DFT results

Q: What does r2SCAN+rVV10 give for In substituting for Pd in ZrPdSi [Pnma] (1 in 8) (remark: doubtful: it includes the strain energy of another functional's geometry)?
A: The ΔE_sub is 2.37 eV.

Q: What does GGA-PBEsol give for Sn substituting for Ta in TaSi2 [P3112] (1 in 9)?
A: The electronic density of states near the Fermi level (within about 0.4 eV) is 0.321 states/eV per atom.

Task: estimate the HISS result for the (001) surface of CoNi2 [Immm] (3.7 Å film) (remark: doubtful: it includes the strain energy of another functional's geometry).
Answer: E_surf 1.52 J m⁻²

Task: estimate the GFN1-xTB (tight binding) result for ordered Ga0.8Al0.2P0.8Sb0.2 [Cm, #8].
Answer: average volume per atom 23.4 A^3/atom

Task: estimate the HSE result for a neutral Ge vacancy in lanthanum rhodium germanide La2Rh3Ge [P63/mmc, #194] (periodic cell with 36 atoms).
Answer: electronic density of states near the Fermi level (within about 0.4 eV) 0.477 states/eV per atom

Q: What does TM give for a neutral N vacancy (site 2 of 4) in Y3Sc4N7 [Immm] (28-atom cell, from the pure elements) (remark: doubtful: it includes the strain energy of another functional's geometry)?
A: The defect formation energy is 3.39 eV.

Q: What does OFR2 give for intermetallic PdInPb [Ima2, #46]?
A: The E_f is -0.32 eV per atom.

Task: estimate the HSEsol+SOC result for the (010) surface of La2GaAl5 [Amm2] (6.6 Å film) (remark: doubtful: it includes the strain energy of another functional's geometry).
Answer: E_surf 1.33 J m⁻²